Calculated properties

CoFeRhSe₄ (P4₁22) was studied in DFT (r2SCAN), where its energy above hull equals 41 meV/atom, its cohesive energy equals 3.96 eV/atom and its density equals 6.62 g/cm³.

CaAg₃Al (P6₃/mmc) was studied in DFT (r2SCAN), where its electrons per atom (filled shells, Ag 4d) equals 9.8, its band centre from the Fermi level (filled shells, Ag 4d) equals -5.25 eV, its electrons per atom (filled shells, Al 3p) equals 2.8 and its band centre from the Fermi level (filled shells, Al 3p) equals -3.15 eV.

CrNi2Cu (P4/mmm) was studied in DFT (r2SCAN), where its interband ε2 (0.5 eV) equals 82, its interband ε2 (0.75 eV) equals 88, its interband ε2 (1 eV) equals 66, its interband ε2 (1.25 eV) equals 54, its interband ε2 (1.5 eV) equals 43 and its interband ε2 (2 eV) equals 29.

SrCu₂GeP (I4mm) was studied in DFT (r2SCAN), where its bulk modulus equals 86 GPa.